At the r2SCAN+rVV10 level, tetrakis(ethylmethylamido)hafnium adsorbed on adsorbate-free amorphous HfO2 (surface cell area 1.19 nm²) (remark: crowded by its periodic images; one patch of a glass that a learned potential made; the adsorbed molecule has a nearly broken bond) shows a change in the cell's dipole moment on adsorption (positive if its positive end points outward) of 0.28 e Å, a zero-point correction to the adsorption energy of 0.07 eV and a harmonic entropy of adsorption (250 °C, 1 bar) of -277 J/(mol K).
According to r2SCAN+rVV10//rev-vdW-DF2, TaBr5 adsorbed on Al-terminated Al3Ta(110) precovered with 7.2 Br per nm² (1.4 nm² cell) (remark: the same calculation in rev-vdW-DF2 missed its lab check on clean surfaces; the surface itself rearranges; may include a further rebuilding of the surface; it binds differently on the clean surface) has a change in adsorption energy from the clean surface (positive if weaker) of 2.12 eV.
At the r2SCAN (VASP) level, Zn on Ag's site at the intrinsic stacking fault on (111) in Ag (Fm-3m) (relative to its site in the bulk) (remark: not checked against measurements) shows a site energy (1.2 Å from the fault's middle, in hexagonal stacking) of -0.006 eV, a site energy (3.6 Å from the fault's middle, in cubic stacking) of 0.003 eV, a site energy (5.9 Å from the fault's middle, in cubic stacking) of 0.003 eV and a site energy (10.7 Å from the fault's middle, in cubic stacking) of 0.001 eV.
At the rev-vdW-DF2 level, the band of the antisymmetric C-H stretch of CH3 bonded to Si (6 modes per cell) at the reacting site after the step O-H* + SiMe3Cl → O-SiMe3* + HCl on amorphous SiO2 slab bearing 4.1 OH per square nanometer of surface (1.5 nm² surface cell) (remark: one small patch, and a learned potential made the glass; the product may have lower forms) shows a mean length of the stretching bonds of 1.103 Å.
According to harmonic transition-state theory on RPBE//rev-vdW-DF2, the reaction Ru(cymene)(tmm)* → Ru(cymene)* + tmm* on Ru(0001) precovered with 10.1 H per nm² (1.59 nm² cell, cymene: p-cymene, tmm: trimethylenemethane) (remark: the search may have missed a lower arrangement of the layer; the path may rise further; only an estimate, as no saddle converged; may be too fast, as any rise to the separated fragments isn't counted; the reactant is unbound in this method, so this means little) has a log10 of the forward rate constant in s⁻¹ (200 °C) of 13.0, a log10 of the forward rate constant in s⁻¹ (300 °C) of 13.1 and a log10 of the forward rate constant in s⁻¹ (400 °C) of 13.1.
At the r2SCAN + one-dimensional multiphonon theory with HSE06 coupling level, a vacancy of O next to interstitial H in InGaZnO4 (P2/m) (with its cations ordered, on the O site with 1 Ga + 3 In neighbours at a mean 2.15 Å, net spin 0 μB at charge +3 and 1 μB at charge +2, in a metastable form at charge +2) (remark: one charge is never the lowest (negative U); the pair isn't bound at some charges; from an extrapolated curve; near or past the s-wave limit, so it only shows fast capture; such values missed their lab check badly, and real capture can be far faster) shows a direct multiphonon capture cross-section at 300 K (electron capture at charge +3) of 1.7e-12 cm².
According to rev-vdW-DF2 with HSE06 band edges, substitutional carbon on the antimony site (C_{Sb}) in gallium antimonide (GaSb) (atoms exchanged with reservoirs of the pure elements) (remark: an unsure finite-size correction; not checked against measurements) has a formation energy with Fermi level in mid gap of 1.92 eV and a most stable charge with Fermi level in mid gap of -1 e.
According to transition-state theory on rev-vdW-DF2//r2SCAN+rVV10, the reaction [C2H5O]* + Ru(EtCp)2 → EtCp* + [C2H5O]Ru(EtCp) (Ru(EtCp)2 = bis(ethylcyclopentadienyl)ruthenium) at a full inhibitor layer of ethanol (bound by EtOH + OH* → C2H5O* + H2O; 4.1 per nm²), less one molecule per cell, on amorphous TiO2 with 4.1 OH per nm² (1.46 nm² cell, gas at 10 Pa) (remark: not checked against measurements; from a constrained structure, not a true saddle; one patch of a glass that a learned potential made; the constraint may raise the top; the products lie above the transition state; with estimated vibrations) has a log10 of the rate constant of the reaction from the adsorbed state in s⁻¹ (250 °C) of -12.6.
According to harmonic transition-state theory on rev-vdW-DF2, SiH2Cl* dissociation to SiHCl* + H* at the (211) surface of rhodium (remark: this method missed its lab check on barriers; a bond is so stretched that an adsorbate may be little more than its pieces) has a log10 of the forward rate constant in s⁻¹ (200 °C) of 13.0, a log10 of the forward rate constant in s⁻¹ (300 °C) of 13.0 and a log10 of the forward rate constant in s⁻¹ (400 °C) of 13.0.
According to DFT (r2SCAN), N on O's site in amorphous In-Ga-Zn oxide (In:Ga:Zn = 4:1:1) (at an O site originally bonded to In at 2.14 Å, In at 2.18 Å, In at 2.24 Å, In at 2.40 Å) (remark: a learned potential made the glass; not checked against measurements, and a related check on crystals missed; the RPA puts such levels lower in energy; one site in one model) has a transition level below conduction band (+1/-1) of 0.48 eV.
At the DFT-PBEsol level, anatase TiO2 with 1 Ti replaced by Sn in a supercell of 8 formula units (pseudomorphic (101) layer, biaxial strain ε∥ = 0%, P-42m, indexed on the ideal anatase cell) (remark: not checked against measurements) shows a lattice constant a of 3.787 Å, a lattice constant b of 3.787 Å, a lattice constant c of 9.752 Å and a volume per formula unit of 34.97 Å³.
According to r2SCAN-D4//ωB97X-D3(BJ), the gas-phase dissociative electron attachment e⁻ + SiH3Cl → SiH3 + Cl⁻ (remark: not checked against measurements) has a thermochemical threshold energy at 0 K of 0.95 eV.